Computed values

Compound  System  Method  Quadrupole coupling constant CQ(²⁷Al) [MHz]  Local spin population from Voronoi analysis [electrons]
w-aluminium nitride  vacancy–gallium complex (VN–GaAl), charge +2, spin 1/2, about Cs symmetry, nucleus: Al with 3 N at 1.82 Å, 3.63 Å from the atom with the most spin  DD-PBE0 on HSE06 geometries  28.2  0.065